Simulation summary

hexagonal MoSe2(0001) on an orthorhombic Ta3N5(110) substrate / r2SCAN+rVV10 / ideal work of separation (W_sep): 0.541 J m⁻² / smallest cross-interface atomic separation: 2.88 Å / potential step due to the interface dipole: -0.469 eV
cubic ZrRh3(111) on a cubic Rh(111) substrate / r2SCAN+rVV10 / ideal work of separation (W_sep): 5.27 J m⁻² / smallest cross-interface atomic separation: 2.68 Å / work function difference (ZrRh3 minus Rh): -0.612 eV
cubic ScAl3(100) on a tetragonal NiF2(100) substrate / r2SCAN+rVV10 (remark: this method failed a lab check: work of separation) / ideal work of separation (W_sep): 1.39 J m⁻²
monoclinic Ag2ZnSiS4(010) on a monoclinic BiVO4(110) substrate, lattice match 2 / r2SCAN+rVV10 / ideal work of separation (W_sep): 0.506 J m⁻² / smallest cross-interface atomic separation: 1.97 Å / potential step due to the interface dipole: 1.11 eV
F-43m BAs(110) on Fm-3m CaF2(110), fit 3 / r2SCAN+rVV10 / ideal work of separation (W_sep): 0.563 J m⁻² / smallest cross-interface atomic separation: 1.45 Å / potential step due to the interface dipole: 2.28 eV
trigonal Si3N4(10-10) on a rhombohedral Ba2NF(10-14) substrate / r2SCAN+rVV10 / ideal work of separation (W_sep): 2.35 J m⁻² / smallest cross-interface atomic separation: 1.65 Å / potential step due to the interface dipole: 2.35 eV
orthorhombic CaH2(011) on a tetragonal ZnSnP2(110) substrate / r2SCAN+rVV10 / ideal work of separation (W_sep): 1.20 J m⁻² / smallest cross-interface atomic separation: 1.44 Å / potential step due to the interface dipole: -1.49 eV
I4/mcm Nb5Ge3(101) on Pna21 ZnGeN2(010) / r2SCAN+rVV10 (remark: this method failed a lab check: work of separation) / ideal work of separation (W_sep): 2.72 J m⁻²